Calculated properties

Compound  Symmetry  Case  Method  Remark  Result
dissociative electron attachment to gas-phase NOI giving NI⁻ (a weakly bound complex of fragments) + O  -  -  PBE0-D3(BJ)//ωB97X-D3(BJ)  not checked against measurements  0 K thermochemical limit for the reaction 4.09 eV
molecular N2 interstitial defect in amorphous GaZnO (Ga/Zn = 2/1)  -  charge 0, as an N2 molecule, with N bonded to no metal, and N bonded to Zn at 2.20 Å  r2SCAN meta-GGA  a learned potential made the glass  N–N bond length 1.092 Å; highest harmonic vibrational frequency of the defect atoms (host fixed) 2399 1/cm; avg. Bader charge per atom of that N -0.04 e
an adlayer of CH3C on Si-terminated hexagonal MoSi2(10-11)  -  1.07 nm² cell  optB88-vdW//rev-vdW-DF2  not checked against measurements; the surface itself rearranges  integral formation energy per adsorbate at 7.5 nm⁻², CH4(g)/H2(g) references 1.84 eV; integral formation energy per adsorbate at 8.4 nm⁻², CH4(g)/H2(g) references 1.90 eV; integral formation energy per adsorbate at 9.4 nm⁻², CH4(g)/H2(g) references 2.12 eV; integral formation energy per adsorbate at 10.3 nm⁻², CH4(g)/H2(g) references 2.32 eV
Be-doped rock-salt MgO (1 Be replacing Mg in 16 formula units)  -  coherent (111) epilayer on NbN substrate, SG Cm  r2SCAN+rVV10  not checked against measurements  normalised weight w_O at the valence band edge 0.98; oxygen character of the conduction-band-edge states 0.50; magnesium character of the conduction-band-edge states 0.46; beryllium character of the conduction-band-edge states 0.05
ZrO2:(Gd,F) in the polar Pca2₁ phase, 3.12% cation-site Gd and 1.56% anion-site F  -  unstressed, disorder represented by a single Zr31GdO63F quasirandom cell  r2SCAN+rVV10  not checked against measurements  orientationally averaged ε∞ 5.00
reaction NbH3Cp2* → NbH3(Cp)* + (Cp)* on Si-terminated NbSi2(10-12)  -  -  harmonic transition-state theory on rev-vdW-DF2  this method missed its lab check on barriers; the surface itself rearranges  base-10 logarithm of the per-site reverse rate constant in s⁻¹ at 300 °C and unit coverages -3.5
amorphous SiO2 with 4.1 OH/nm²  -  MoO2Cl2 adsorbed on a full inhibitor layer of pinacolborane (bound by HBpin + H* → BC6H12O2* + H2; 2.8 per nm²), less one molecule per cell,, A = 1.45 nm² per cell  transition-state theory on r2SCAN+rVV10  not checked against measurements; one patch of a glass that a learned potential made; the slab has a lower form; with estimated vibrations  Arrhenius activation energy Ea,des for desorption of the intact molecule, T = 400 °C 0.49 eV; log10 of the prefactor of molecular desorption in s⁻¹ at 400 °C 16.4; log10(k_des/s⁻¹) for molecular desorption at 250 °C 11.7; log10(k_des/s⁻¹) for molecular desorption at 400 °C 12.7
Al,Ge-codoped polar orthorhombic (Pca2_1) HfO2 with Al on 12.5% and Ge on 6.25% of the cation sites and compensating vacancies on 3.12% of the O sites  -  mechanically free, single Hf26Al4Ge2O62 SQS, monodomain, long axis as 1, polarization as 3, sign of P taken from the fluorite reference  r2SCAN+rVV10  not checked against measurements; the polar phase is strongly distorted  stiffness tensor element c11 278 GPa; stiffness tensor element c22 377 GPa; stiffness tensor element c33 373 GPa; stiffness tensor element c23 132 GPa; stiffness tensor element c13 88 GPa; stiffness tensor element c12 122 GPa
monoclinic HfO2  -  nitrogen-zirconium pair (N_{i}–Zr_{Hf}), charge +3, C1 symmetry, local vibrational mode: the 2nd highest of 2  PBEsol at r2SCAN's lattice  its lab check passed, but had no case like this; the structure may be metastable in r2SCAN; may lie within the host's longitudinal optical band  harmonic frequency calculated in the 96-atom host supercell with one k-point 844 1/cm
W4/Ag(111)  -  unreacted adsorbed state  RPBE  the same calculation in r2SCAN+rVV10 missed its lab check  energy of the heaped or upright form less the flat-lying form -0.13 eV
C  Fd-3m  Cl on C's site, charge +1, spin 1, about C2v symmetry, nucleus: C with 3 C at 1.48 Å and 1 Cl at 2.03 Å, with the most spin, mean of 2 alike  HSE06 hybrid DFT  -  smallest-magnitude principal component of the carbon-13 HFC tensor 24.1 MHz; intermediate-magnitude principal value of the ¹³C hyperfine tensor 24.6 MHz; ¹³C hyperfine tensor eigenvalue with the largest absolute value 140 MHz; core spin-polarisation contribution to the ¹³C Fermi contact term -46.5 MHz
Al(CH3CH(CH2)CH3)Cp adsorbed on Al-terminated θ-CuAl2(001)  -  -  RPBE//rev-vdW-DF2  the same calculation in rev-vdW-DF2 missed its lab check; a bond is so stretched that an adsorbate may be little more than its pieces  E_form (ref. Al(s), CH4(g), H2(g)) 9.81 eV